Calculated properties

With RPBE//rev-vdW-DF2, we obtain for SiHCl₃* dissociation to SiHCl₂* + Cl* on the (110) face of Si-terminated Mo₃Si carrying 3.7 PF₃ per nm² (slab cell with a surface area of 1.35 nm²) (remark: not checked against measurements) a reaction energy (each species adsorbed separately) of 0.14 eV.
Calculations on the band of the Al-C stretch of CH3 bonded to Al (mixed with the skeletal bend at Al bonded to two C and two O; rock of CH3 bonded to Al; one mode per cell) at the reacting site after the step O-H* + AlMe3 → O-AlMe2* + CH4 on hydroxylated m-HfO₂(1̄11) surface (OH coverage: 2.3 nm⁻² terminal, 2.3 nm⁻² bridging) (1.3 nm² per periodic cell) with rev-vdW-DF2 (remark: such values missed their lab check in r2SCAN+rVV10; the product may have lower forms) yield a harmonic wavenumber of 657 cm-1.
Calculations on adsorbed CH₃C(CH₃)CH₃ on Al-terminated NiAl(100) with RPBE//rev-vdW-DF2 (remark: the same calculation in rev-vdW-DF2 missed its lab check) yield a formation energy (against CH4(g) and H2(g)) of 2.89 eV.
With rev-vdW-DF2, we obtain for solid Fe(C16H21N) (C16H21N has SMILES CCCCN(Cc1ccc[cH-]1)C[c-]1cccc1) (molecular crystal, space group P21/c, 4 formula units per primitive cell) (remark: this method missed its lab check on differences between like compounds; this functional's sublimation energies depend on the pseudopotentials) a static sublimation energy (no vibrations) of 114.1 kJ/mol, a sublimation enthalpy at 298 K (estimated as the static energy minus 2RT) of 109.2 kJ/mol, an energy to separate the crystal into unrelaxed molecules of 119.5 kJ/mol and an energy change of a free molecule on relaxing from its shape in the crystal of -5.4 kJ/mol.
With LAK ΔSCF on r²SCAN geometries, we obtain for an In atom (neighbours O at 2.05, 2.06, 2.13, 2.24 and 2.25 Å; nearest metal In at 3.10 Å; 3.58 Å from the defect) at an O vacancy (charge +2; the missing O was bonded to 2 In and 1 Ga; nearest metals Ga at 1.3 Å, In at 2.4 Å, In at 2.5 Å, Zn at 2.9 Å and In at 3.3 Å) in non-crystalline In–Ga–Zn oxide with [In]:[Ga]:[Zn] = 10:1:1 (remark: not checked against measurements; a learned potential made the glass; includes a lasting rearrangement of the glass; without the cell's charged background, about 0.2 eV higher per unit of positive charge) a core-level In 3d binding-energy shift (relative to its element's mean in the defect-free film) of -0.19 eV.
With r²SCAN + dilute-defect thermodynamics, we obtain for MoSi2 [I4/mmm] (0.2 at.% excess Si) (remark: this method missed its lab check on diffusion in compounds; may not be converged with the cell's size) an effective activation energy at 300 °C of diffusion by the Si vacancy, formation plus migration (in the basal plane) of 4.15 eV and an effective activation energy at 300 °C of diffusion by the Si interstitial, formation plus migration (in the basal plane) of 4.23 eV.
With ωB97M-V/SMD//B3LYP-D4, we obtain for the aqueous oxidation of the Si-Si bond of Si(OH)-Si at a corner of a ten-atom cage cut from silicon and capped with H, as on a (111) face (a cluster model of silicon) by H2O2 with NH3 (3 further explicit waters, etchant at 1 mol/L, its parts already together, multistep oxidation) (remark: this method missed its lab check; the change with temperature is unreliable; rough, as its top isn't a saddle) a Gibbs energy barrier at 80 °C (largest rise from the reactants or any minimum reached first) of 70.0 kJ/mol and a log10 of the Eyring rate per bond in s⁻¹ (80 °C, 1 mol/L of preassociated etchant) of 2.5.
Calculations on a Pb dopant on a Ca site (Pb_Ca) in fluorite calcium fluoride with DD-RSH-CAM (remark: spin-orbit coupling matters here, and is left out; the host's gap may be too wide) yield a transition level above valence band (-3/-4) of 11.93 eV and a transition level below conduction band (-3/-4) of 1.42 eV.
Calculations on the NH₃* + O* → NH₂* + OH* step on the Si-terminated ZrSi₂ (021) surface (cell axes ordered c < a < b) with r²SCAN+rVV10//rev-vdW-DF2 (remark: not checked against measurements) yield a reaction energy (each species adsorbed separately) of -0.69 eV.
Calculations on Au on Ga's site in wurtzite GaN [P63mc] (charge -1, spin 1/2, about C3v symmetry, nucleus: N with 4 Ga at 1.96 Å, 3.2 Å from the atom with the most spin) with HSE06 yield a principal ¹⁴N hyperfine value (smallest in size) of 7.71 MHz, a principal ¹⁴N hyperfine value (middle in size) of 7.71 MHz, a principal ¹⁴N hyperfine value (largest in size) of 10.0 MHz and a core-polarization part of the isotropic ¹⁴N hyperfine coupling of -0.53 MHz.
Calculations on gaseous CH2FBr (name: bromofluoromethane) with binary-encounter-Bethe (BEB) theory on G0W0 levels//ωB97X-D3(BJ) (remark: not checked against measurements) yield a total electron-impact ionization cross section at 100 eV of 7.54 Å², a total electron-impact ionization cross section at 200 eV of 6.10 Å², a total electron-impact ionization cross section at 500 eV of 3.64 Å² and a total electron-impact ionization cross section at 1000 eV of 2.23 Å².
With RPBE on r²SCAN geometries, we obtain for interstitial W (Wᵢ) in hexagonal tantalum diboride (TaB₂) [P6/mmm] (remark: not checked against measurements; it pushes an atom of B off its site) a solution energy (against bulk W) of 9.68 eV.